First-principles data

| crystal | symmetry | theory | electron-phonon mass enhancement parameter λ | conduction-electron mean free path at room temperature [nm] |
|---|---|---|---|---|
| CuPdP | F-43m | r²SCAN | 0.734 | 4.165 |